First-principles data

r2SCAN+D3(BJ) predicts that neutral interstitial Cu in Sn$_3$TaS$_8$ (P2/m) (24-atom simulation cell) has an average DOS within approximately ±0.4 eV of the Fermi level of 0.201 states/eV per atom. r2SCAN gives GaInB$_4$As$_6$ (Cm) a harmonic mean of the directional hole effective masses of 0.211 m_e, a shear modulus (VRH average) of 79.78 GPa, a Young's modulus E in the Hill approximation of 190.9 GPa, a ΔE$_{mix}$ vs. Imm2 GaB$_2$As$_3$ and Imm2 InB$_2$As$_3$ of 10.69 meV/atom, a ν$_{VRH}$ of 0.196 and a hardness (Vickers, empirical estimate) of 12.05 GPa. PBEsol gives a (100)-cut slab of In$_2$Pd$_7$Ba$_3$ (around 14 Å in thickness, indices relative to the ordered structure's axes, outermost In exchanged for Mg) (remark: doubtful: a label or description may not fit the structure that was computed) a workfunction of 3.3 eV. r2SCAN gives Li substituting for Zn in ZnSc$_4$ (I4/mmm) (substituted fraction x = 1/5) a unit-cell parameter a of 3.286 Å, a cell length c of 21.05 Å, an average nearest-neighbor distance at the 8-coordinate dopant site of 2.919 Å and a relative change in volume per atom of 0.588 %. DD-r2SCANH predicts that Cu substituting for Zn (site 2 of 2) in Zn$_7$MgO$_8$ (I$\bar{4}$m2) (substituted fraction x = 1/14) has a calculated largest gap near E$_F$ of 0.886 eV, a calculated E$_{LUMO}$ − E$_{HOMO}$ of 0.000 eV, a total spin moment per cell of 1 Bohr magnetons and a largest local magnetic moment (spin contribution) of 0.625 Bohr magnetons. PBEsol predicts that TiRb$_2$KCl$_6$ (R$\bar{3}$) (remark: doubtful: the gap is so narrow that the bands may be crossed or inverted) has a calculated electronic band gap of 0.0 eV. PBEsol gives the (001) Ni$_2$Co surface (Immm) (14.7 Å thin film) a magnetization M of 1.0 μB/atom. r2SCAN gives B substituting for C (site 3 of 3) in Zr$_8$C$_4$O$_3$ (C2/m) (substituted fraction x = 1/8) an average DOS within approximately ±0.4 eV of the Fermi level of 0.315 states/eV per atom. rev-vdW-DF2 gives the (10-10) surface of La2Rh3Ge (P63/mmc) (9.7 Å film) a workfunction of 3.1 eV. PBEsol gives MnSr$_3$N$_3$ (Cmcm) a largest local magnetic moment (spin contribution) of 1.341 Bohr magnetons. r2SCAN+D3(BJ) predicts that an isolated sheet of TaGeTe$_4$ (Cmc2$_1$) (1L) has a mean NN distance of 2.752 Å, a vertical height h between the lowest and highest atoms of 7.240 Å, a unit-cell parameter a of 3.829 Å and a b lattice parameter of 10.85 Å. rev-vdW-DF2 gives the (10$\bar{1}$0) Cu$_2$IrMg$_3$ surface (P$\bar{3}$m1) (7.6 Å thin film) (remark: doubtful) an average DOS within approximately ±0.2 eV of the Fermi level of 0.346 states/eV per atom. OFR2 gives a neutral Hf vacancy defect in AgAuZrHf (P4mm) (32-atom cell, μ$_i$ = μ$_i$(pure element)) (remark: doubtful: it includes the strain energy of another functional's geometry) a formation energy E$_f$ of 3.3 eV. r2SCAN predicts that Hf substituting for Zr in C15 ZrMo2 (Fd-3m) (1 in 8) has a unit-cell parameter a of 7.591 Å, an average nearest-neighbor distance at the 16-coordinate dopant site of 3.177 Å and a relative change in volume per atom of -0.250 %. HSE06 predicts that KRbC$_2$O$_2$ (Cmcm) has a crystallographic density D$_x$ of 2.786 g/cm^3, a mean NN distance of 1.751 Å, a unit-cell parameter a of 5.767 Å, a b lattice parameter of 12.97 Å, a cell length c of 5.757 Å and an average distance d$_{avg}$ from K to the 9 nearest atoms of 2.970 Å. HSEsol gives a neutral Cl-on-I antisite (site 3 of 3) in Y$_2$H$_2$ClI$_3$ (P3m1) (32-atom simulation cell) a calculated largest gap near E$_F$ of 3.927 eV and a calculated E$_{LUMO}$ − E$_{HOMO}$ of 3.927 eV. LDA gives AlScY$_2$N$_4$ (I$\bar{4}$) (remark: doubtful: it includes the strain energy of another functional's geometry) a formation energy of -1.7 eV atom⁻¹. LDA gives Bi$_4$TeSe$_3$S$_2$ (Cm) a harmonic mean of the directional hole effective masses of 0.303 m_e. HSE06 predicts that the (100) TaNa$_3$S$_4$ surface (I$\bar{4}$2m) (9.2 Å thin film) has a valence band maximum below the vacuum level of 6.2 eV. r2SCAN predicts that the (100) SnCu$_2$S$_3$ surface (Cmc2$_1$) (5.7 Å thin film) has a γ$_{surf}$ of 0.3 J m⁻². r2SCAN+SOC gives the (101) MoW$_4$Ta$_5$ surface (P4/mmm) (12.6 Å thin film) a calculated electronic band gap of 0.0 eV. mBEEF predicts that Rh2Al5 (P63/mmc) has a formation energy of -0.9 eV atom⁻¹. r2SCAN predicts that the (100) Cu$_2$Y$_2$Mg surface (P4/mbm) (3.8 Å thin film) has a workfunction of 3.0 eV. r2SCAN predicts that GaSiSn$_2$Bi$_2$ (Pm) has an average DOS within approximately ±0.4 eV of the Fermi level of 0.432 states/eV per atom, a shear modulus (VRH average) of 9.53 GPa, a Young's modulus E in the Hill approximation of 25.60 GPa, a ν$_{VRH}$ of 0.343, a longitudinal sound velocity v$_l$ (polycrystalline) of 2.261 km s⁻¹ and a shear sound speed (polycrystalline) of 1.106 km s⁻¹. PBEsol gives CrLiRb$_2$I$_6$ (P$\bar{3}$m1) a largest local magnetic moment (spin contribution) of 3.028 Bohr magnetons. MS0 gives a neutral Cr vacancy defect in Mn$_3$Cr$_4$CeO$_{12}$ (Im$\bar{3}$) (40-atom simulation cell) (remark: not the ground state) an average DOS within approximately ±0.4 eV of the Fermi level of 0.275 states/eV per atom, a spin polarisation in the vicinity of the Fermi level of 99.56 %, a total spin moment per cell of 44 Bohr magnetons and a largest local magnetic moment (spin contribution) of 3.767 Bohr magnetons. HSE06 gives a neutral Pd-on-Zr antisite (12-fold site) in PdZr$_6$Te$_2$ (P31m) (27-atom cell, μ$_i$ = μ$_i$(pure element)) (remark: doubtful: it includes the strain energy of another functional's geometry) a formation energy E$_f$ of 0.2 eV. HSE06 predicts that the (100) surface of SrCuMnGe2 (I-4m2) (8.4 Å film) has a calculated electronic band gap of 0.0 eV. SOGGA predicts that AgTa$_2$F$_{12}$ (P$\bar{1}$) (remark: doubtful: it includes the strain energy of another functional's geometry) has a formation energy of -2.7 eV atom⁻¹. N12 gives the (110) surface of Ti2TaMn3 (P4/mmm) (8.4 Å film) (remark: doubtful: it includes the strain energy of another functional's geometry) a γ$_{surf}$ of 3.1 J m⁻². PBEsol predicts that the (100) surface of NpOS (P4/nmm) (5.6 Å film) has a largest local magnetic moment (spin contribution) of 2.921 Bohr magnetons. r2SCAN gives P substituting for O (6-fold site) in CuLa$_2$O$_4$ (Cmce) (substituted fraction x = 1/16) a unit-cell parameter a of 5.106 Å, a b lattice parameter of 13.41 Å, a cell length c of 5.986 Å, an average nearest-neighbor distance at the 2-coordinate dopant site of 1.960 Å and a relative change in volume per atom of 7.508 %.